Computed values

S₃Sc₂ [Fddd], point defect As_{S} (site 1 of 2), 1 in 24 / MACE-MPA-0 (machine-learned potential) / ΔE_sub 2.35 eV
VSnS2Se2 [P2/m], sheet, 2 layers / MS0 / calculated band gap 0.00 eV